Calculated properties

formula & space group & case & method & remark & average of the 6 shortest interatomic distances from the Lu site [Å] \\
\hline
cryolite-type Na3LuF6 & - & - & r²SCAN & - & 2.137 \\
YLuSi2O7 & C2/m & - & GGA-PBE & - & 2.224 \\
LuCu2InO4 & P-3m1, trigonal & - & GGA-PBE & doubtful & 2.237 \\
Lu2HfSiO7 & Cm & - & GGA-PBEsol & - & 2.242 \\
GaLuO3 & R3, rhombohedral & keeping the GaScO3 lattice & GGA-PBEsol & doubtful & 2.186 \\
LuGa3O6 & Cm & - & GGA-PBEsol & - & 2.187 \\
ordered Rb0.5K0.5LuS2 & C2/m, monoclinic & - & GGA-PBE & - & 2.723 \\